Simulation summary

| Formula | Symmetry | System | Method | Remark | Result |
|---|---|---|---|---|---|
| α-cristobalite SiO2 (101) with silanol number αOH = 4.9 nm⁻² (single silanols) | - | C atom (in C7H17HfN2O2; bonded to 2 H, N and C; one of 2 alike) of the adsorbed product of the step O-Hf(NEtMe)3* + HCOOH → O-Hf(NEtMe)2(O2CH)* + HNEtMe (earlier: Hf(NEtMe)4 binds at O-H and loses NEtMe as HNEtMe), adsorbate coverage of 0.61 per nm² | HSE06 ΔSCF on r²SCAN+rVV10 geometries | its lab check passed, but had no case like this; the product may have lower forms | core-level C 1s binding energy (from the vacuum level of the adsorbate-free surface, calibrated to one measured line) 290.88 eV |
| an extra P atom in amorphous Ru46W28N26 | - | relaxed from the largest voids, mean over sites | PBEsol on r²SCAN geometries | not checked against measurements; a learned potential made the glass; the glass settled further at some sites | solution energy (against bulk P) -0.88 eV |
| B2H6 adsorbed on Si(100)-(2×1), with one F on each dimer atom | - | coverage 0.85 per nm², intact | r²SCAN+rVV10 | - | deformation energy of the surface 0.02 eV; deformation energy of the adsorbate 0.00 eV; interaction energy of the deformed adsorbate and surface -0.28 eV; nonlocal dispersion term of the adsorption energy -0.15 eV |
| cubic GaP | - | Ga on the P site (Ga_P), total magnetic moment 2 μB for q = 0 and 1 μB for q = -1 | DD-r²SCAN | the spin is unsure; such values missed their lab check | vertical emission energy if radiative (electron capture at charge 0) 1.21 eV; vertical photoionization energy (electron release from charge -1) 1.73 eV; vertical emission energy if radiative (hole capture at charge -1) 0.62 eV; vertical photoionization energy (hole release from charge 0) 1.15 eV |
| gaseous S(NMe2)2 | - | name: bis(dimethylamido)sulfur | r²SCAN-D4//ωB97X-D3(BJ) | not checked against measurements | vertical ionization energy 7.74 eV; adiabatic ionization energy 6.99 eV |
| first transition state in the aqueous cleavage of the Zr-N bond of Zr(OH)3-NH2 (a cluster model of the oxidised surface of a nitride of Zr) by F⁻ | - | 3 further explicit waters, etchant at 1 mol/L, a path on which the metal first binds the new group; at this point: Zr-F forms | ωB97M-V/SMD//B3LYP-D4 | - | Zr-F Wiberg bond order (forming bond) 0.10 |
| rupture of the Sc–O linkage of Sc(OH)2(H2O)–OSi(OH)3 (a molecular model of scandium silicate) on reaction with HCl in water | - | 3 additional explicit water molecules, 1 M pre-associated etchant, alternative to the lowest pathway found, incoming group binds to the metal first | ωB97M-V/C-PCM//B3LYP-D4 | this method missed its lab check; the metal has fewer neighbors than in many solids, so may react far more easily than its film; the metal may hold too few waters; ωB97M-V's barriers on metals are below measured ones; forms with a further bridge, which can be much lower, were left out | Gibbs energy barrier at 25 °C (largest rise from the reactants or any minimum reached first) 60.6 kJ/mol |
| a-InGaO (In:Ga = 1:2) | - | In atom (bonded to 7 O; 2.95 Å from the defect) at interstitial H (charge -1; as H on metal; nearest metals Ga at 1.5 Å, Ga at 1.9 Å, Ga at 2.8 Å, In at 3.0 Å and Ga at 3.1 Å) | DFT-r2SCAN | such values missed their lab check, which had only other elements; a learned potential made the glass; usually not the lowest form at this charge | quadrupole coupling C_Q of ¹¹⁵In -88 MHz; field-gradient asymmetry η 0.53 |
| OH-terminated amorphous InGaZnO4 (6.9 OH nm⁻²) | - | surface In atom (bonded to 5 O; 3.8 Å below the adsorbate-free surface's top heavy atom) beside the adsorbed product of the step O-H* + O-AlMeCl* → (O)2AlCl* + CH4 (earlier: AlMe2Cl monomer binds at O-H and loses Me as CH4), adsorbate coverage of 0.86 per nm² | PBEsol ΔSCF on r²SCAN+rVV10 geometries | its lab check passed, but had no case like this; one small patch, and a learned potential made the glass; the surface is metastable, as it has a lower form; the product may have lower forms | core-level In 3d5/2 binding-energy shift (relative to the substrate's own line) 0.18 eV |
| ferroelectric LiTaO3 | R3c | Co on Li's site | r²SCAN with HSE06 band edges | this method missed its lab check on levels | zero phonon line (electron capture at charge +3) 4.09 eV; relaxation energy (electron capture at charge +3) 0.76 eV; mean phonon energy (electron capture at charge +3) 71 meV; lower bound on the Huang Rhys factor (electron capture at charge +3) 10.6; classical barrier to nonradiative capture (electron capture at charge +3) 3.67 eV; emission width at 300 K (electron capture at charge +3) 0.58 eV |
| dissociation of adsorbed MoBr4 into adsorbed MoBr3 and Br on CH3-precovered Mo(110) (7.1 CH3 per nm²) | - | surface cell area 1.12 nm² | rev-vdW-DF2 | this method missed its lab check on clean surfaces' barriers; the clean surface's value is doubtful | energy of the transition state less that on the clean surface, both relative to the gas 5.12 eV |
| pristine (001) facet of m-HfO2 | - | reacted ClF3 (split into ClF (on O) and 2 × F (on Hf)), adsorbate coverage of 0.95 per nm² | r²SCAN on r²SCAN+rVV10 geometries | the surface is metastable, as it has a lower form; other products may be lower | shift of the vacuum level by the adsorbate (relative to the adsorbate-free surface) 0.48 eV |
| acid–base equilibrium [Co(C5H7O2)(H2O)4]²⁺ ⇌ H⁺ + [Co(C5H7O2)(OH)(H2O)3]⁺ in aqueous medium | - | ligand, in any protonation state: acetylacetonate | ωB97M-V/SMD//B3LYP-D4 with 12 explicit outer waters plus a DLPNO-CCSD(T) correction found without them | the same calculation in ωB97M-V/SMD missed its lab check; the method's mean absolute error on like measurements is 1.9 log units | pKa at 25 °C 5.4 |
| polar α-In2Se3-type monolayer Ga2S3 carrying a H-WTe2 monolayer on top | - | 1×1 on 1×1 cells, the polar layer strained to fit, as the polar layer's dipole switches from away from H-WTe2 to toward it | HSE06 on r²SCAN+rVV10 geometries | not checked against measurements | change in the valence band offset (H-WTe2's edge minus the polar layer's) -1.599 eV; change in the conduction band offset (H-WTe2's edge minus the polar layer's) -1.513 eV; change in the mean electrostatic potential at H-WTe2's atoms relative to the polar layer's 1.584 V |
| alpha-Al2O3 | #167 | Si-Hf pair (Si_Al–Hf_Al), q = +1, S = 1/2, approximately C3 symmetry | DFT-HSE06 | this charge is never the stable one | net spin on all the Al atoms 0.02 electrons; net spin on all the Hf atoms 0.12 electrons; net spin on all the O atoms 0.44 electrons; net spin on all the Si atoms 0.42 electrons |
| monoclinic Ga2O3 | - | N-Li pair (N_O–Li_Ga), charge +3, at a 4-fold site of Ga and a 3-fold site of O, C1 symmetry, local vibrational mode: the highest of 3, mainly a stretch of O-N | DFT-r2SCAN | - | share of the mode's kinetic energy (on the defect's N) 0.57; share of the mode's kinetic energy (on an O 1.23 Å from the defect's N) 0.41 |
| bixbyite In2O3 | Ia-3 | N on O's site next to Sn on In's site, charge +1, spin 1/2, on the In site with 6 O at a mean 2.18 Å, about C1 symmetry, nucleus: In with 5 O at 2.09 to 2.24 Å and 1 N at 2.51 Å, 2.51 Å from the atom with the most spin | PBEsol on HSE06 geometries | the isotropic part lacks core polarization | isotropic ¹¹⁵In hyperfine coupling a -157 MHz; axial ¹¹⁵In hyperfine coupling b (A∥ = a + 2b) 10.6 MHz |
| amorphous Al2O3/amorphous InGaZnO4 heterostructure | - | O vacancy (charge +2; 0.2 Å into the amorphous InGaZnO4 from the interface; nearest its centre are O at 1.7 Å, Al at 2.1 Å and Zn at 2.3 Å) in a stack | PBEsol on HSE06 geometries | atoms' shifts narrowly missed their lab check; one small model of the interface; includes a wider rearrangement of the stack | initial-state O 1s binding-energy shift caused by the defect (mean over 2 atoms 2.8 Å from the defect's centre) 0.43 eV; initial-state O 1s binding-energy shift caused by the defect (one atom 2.9 Å from the defect's centre, the 3rd highest in value of 3 sorts there) 0.39 eV; initial-state O 1s binding-energy shift caused by the defect (one atom 2.9 Å from the defect's centre, the 2nd highest in value of 3 sorts there) 0.48 eV; initial-state O 1s binding-energy shift caused by the defect (one atom 2.9 Å from the defect's centre, the highest in value of 3 sorts there) 0.63 eV; initial-state Al 2p binding-energy shift caused by the defect (one atom 3.0 Å from the defect's centre) 0.32 eV; initial-state O 1s binding-energy shift caused by the defect (one atom 3.3 Å from the defect's centre) 0.36 eV |
| bare MgO(100) | - | ordered monolayer of the phosphonic acid C4H11O3P (R-PO(OH)2 → RPO3H* + H*, R = butyl, H* on a surface anion) | r²SCAN+rVV10 on rev-vdW-DF2 geometries | not checked against measurements; a small difference, which magnifies errors; at one density or more, protons moved, so the layer isn't quite the equation's product; at one density or more, the molecules pull a cation off the surface, and may etch it | reaction energy per added molecule (on going from 3.79 to 4.55 per nm², negative if favourable) -5.0 eV |
| gaseous TeO2F2 | - | name: difluorodioxotellurium | binary-encounter-Bethe (BEB) theory on G0W0 levels//ωB97X-D3(BJ) | not checked against measurements | electron energy at the peak of the ionization cross section 101 eV |
| interstitial oxygen close to the interface of a-HfO2 on 1L MoS2 | - | d = 5.5 Å from interface 1 into a-HfO2, first shell: 1 Hf / 1 O (charge +1), 3 Hf (charge -2) | HISS | one site in one model; includes a wider rearrangement of the stack; the defect moves or rebonds away from this site; its depth differs with its charge; the same calculation in HSE06 missed its lab check | transition level above valence band of monolayer MoS2 (0/-2) 1.24 eV |
| Si-Si bond oxidation by CH3CO3H with HF in aqueous solution, SiH(OH)2-SiH3 cluster model of silicon | - | 3 additional explicit water molecules, 1 M preassociated etchant, stepwise oxidation | ωB97M-V/C-PCM//B3LYP-D4 | this method missed its lab check | Gibbs energy of the reactant complex relative to the separated reactants (25 °C) 18.3 kJ/mol; Gibbs energy of the first intermediate relative to the separated reactants (adduct, 25 °C) 68.8 kJ/mol; Gibbs energy of the second intermediate relative to the separated reactants (adduct, 25 °C) 34.6 kJ/mol; Gibbs energy of the third transition state relative to the separated reactants (2 Si-O bonds form, Si-Si breaks and O-O breaks, 25 °C) 67.0 kJ/mol; Gibbs energy of the product complex relative to the separated reactants (25 °C) -538.9 kJ/mol |
| SiO2 on fully strained Si0.75Ge0.25(001) (a∥ = a_Si) | - | Si dangling bond (backed by two Si and one Ge, a centre of the Pb family) with added H near the interface, z = 0.9 Å into Si0.75Ge0.25, with z = 0 at interface 1 | DFT-HSE06 | one site in one model; a lower structure may be missing; this method missed its lab check | passivation reaction energy (negative if exothermic) exchanging atoms with H2 molecules (Fermi level at mid-gap of Si0.75Ge0.25) -1.17 eV |
| the reaction Ru(PhEt)(chd)(g) + 16 H2O(g) → Ru(s) + C6H6(g) + 8 CO2(g) + 22 H2(g) | - | PhEt: ethylbenzene, chd: 1,3-cyclohexadiene | ωB97M(2) with measured sublimation enthalpies | the same calculation in ωB97M-V missed its lab check | reaction enthalpy at 298 K 6.68 eV |
| tetragonal (P42/nmc) ZrO2 with Y on 6.25% of the cation sites and Cl on 3.12% of the anion sites | - | stress-free, one quasi-random Zr30Y2O62Cl2 cell | DFT (LDA) | not checked against measurements | mean optical permittivity 5.52 |
| NiSi | #62 | Ca dopant on a Si site (Ca_Si) | optB86b-vdW on r²SCAN geometries | not checked against measurements | solution energy (against bulk Ca and bulk Si) 1.41 eV |
| one adsorbed Al atom on a (111)-oriented Ir substrate compressed by 3% along both in-plane directions | - | - | RPBE | the same calculation in r2SCAN+rVV10 missed its lab check on metal adatoms | adsorption energy from the free atom (negative if bound) -3.697 eV |
| the gas-phase reaction Hf(CH3O)(MeCp)2(CH3) + cyclo[NHSiH2NHSiH2] → Hf(NHSiH2NHSiH2(cyclo[C(CH3)CHCHCHCH]))(CH3O)(MeCp)(CH3) | - | second reactant: a molecular model of a silazane ring of two Si; surface modeled: silicon nitride | PBE0-D3(BJ)//ωB97X-D3(BJ) | not checked against measurements; another of the model's groups binds in the highest saddle, which may lie too low; a structure keeps a stray imaginary mode; part of the path wasn't followed, so the barrier may be higher | activation enthalpy at 298 K (from separated reactants, singlet path) 71.1 kJ/mol |
| first intermediate along the aqueous OH⁻-mediated breaking of the Si-Si bond in Si(OH)3-SiH(SiH3)2 (model cluster for silicon) | - | 3 further explicit waters, etchant at 1 mol/L, associative path; at this point: adduct | ωB97M-V/SMD//B3LYP-D4 | - | Si-Si Wiberg bond order (bond to the leaving group) 0.80; intrinsic atomic orbital charge on the central Si 1.58 e; intrinsic atomic orbital charge on the leaving Si -0.13 e |
| P42/nmc tetragonal ZrO2, Tb on 18.8% of cation sites, compensating O vacancies on 4.69% of O sites | - | stress-free, Zr26Tb6O61 SQS supercell, one configuration | r²SCAN+rVV10 | the tetragonal cell is distorted, and is tetragonal only on average; nearer to cubic than to tetragonal | density 6.523 g/cm³; effective polar phonon frequency 241 cm-1 |
| a-InZnO (In:Zn = 1:3) | - | In atom (bonded to 6 O; 3.85 Å from the defect) at an O vacancy holding one H (charge -1; as H on metal; the missing O was bonded to 1 In and 3 Zn; nearest metals Zn at 1.9 Å, Zn at 2.1 Å, Zn at 2.1 Å, In at 2.2 Å and Zn at 3.1 Å) | LAK on r²SCAN geometries | such values missed their lab check, which had only other elements; a learned potential made the glass; it may ionize in a larger cell; metals trap two of the electrons, and in HSE06 such forms are almost never as stable as charge +1 | quadrupole coupling C_Q of ¹¹⁵In -211 MHz |
| Pd in place of one Si atom in the top plane of the Si-terminated NiSi2(111) surface | - | - | r²SCAN+rVV10 on rescaled rev-vdW-DF2 geometries | the same calculation in rev-vdW-DF2 missed its lab check on pure metals | substitution energy (Pd taken from solid Pd, Si returned to solid Si) 0.65 eV; segregation energy (from the like site 4.6 Å deep, negative if this site is favored) 1.08 eV |